Calculated properties

## Hf$_2$ZrO (hafnium zirconium oxide) (Cc), (021) surface
r2SCAN+rVV10 results
surface energy per unit area: 2.17 J/m2

## TaTeCl$_9$ (C2/c)
r2SCAN+rVV10 results
ΔH$_f$: -1.27 eV per atom

## HfTi$_2$N$_3$ (hafnium titanium nitride) (Immm), (103) surface
r2SCAN results
remark: on (103), with the saddle 0.57 eV below the gas
dissociative adsorption barrier of gas-phase H$_2$O (r2SCAN): 0.00 eV

## Ba$_3$NiO$_4$ (barium nickel oxide) (R-3c)
r2SCAN+rVV10 results
rigidity modulus: 38 GPa
Young's modulus (Y): 99 GPa

## Sc2CoSn6 (Cmmm)
r2SCAN+rVV10 results
incompressibility: 78 GPa

## Bi$_{16}$FeGe$_{16}$Te$_{47}$ (P1)
r2SCAN+rVV10 results
remark: the magnetic order is undecided
total magnetic moment per atom: 0.05 Bohr magnetons per atom

## Cd$_2$Ge$_2$As$_3$P (C2), (10-1) surface
r2SCAN+rVV10 results
surface energy per unit area: 0.87 J/m2

## TaAu (P4/mmm)
r2SCAN results
incompressibility: 213 GPa

## RbSr$_2$As$_5$ (rubidium strontium arsenide) (Cmc2$_1$)
r2SCAN+rVV10 results
rigidity modulus: 21 GPa
Young's modulus (Y): 54 GPa

## MgCd$_7$Te$_8$ (magnesium cadmium telluride) (F-43m), (110) surface
r2SCAN results
remark: on the MgCd3Te4 side of (110), next to Cd and Te
r2SCAN E$_{act}$ for H$_2$_ads dissociation: 1.63 eV
dissociative adsorption barrier of gas-phase H$_2$ (r2SCAN): 1.542 eV
E$_{TS}$(H$_2$ dissociation, r²SCAN): 1.54 eV

## intermetallic MgAg$_2$Zn (Fm-3m)
r2SCAN, harmonic results
lowest zone-center optical phonon frequency from r2SCAN (imaginary modes shown as negative): 98 1/cm
highest Γ-point phonon frequency without LO-TO splitting (r2SCAN): 242 1/cm
lowest phonon frequency at cell-doubling wave vectors from r2SCAN (negative values denote imaginary modes): 38 1/cm
r²SCAN minimum phonon frequency (negative if imaginary, otherwise set to 0): 0 1/cm
maximum phonon energy ħω_max (r²SCAN): 249 1/cm
first moment of the normalized r2SCAN phonon density of states: 132 1/cm

## intermetallic Hf$_{36}$Ni (P-3m1), non-spin-polarized
r2SCAN results
calculated density: 13.11 g/cm³
cohesive energy of the solid: 6.28 eV per atom
electronic density of states at the Fermi level N(E$_F$): 0.869 per eV per atom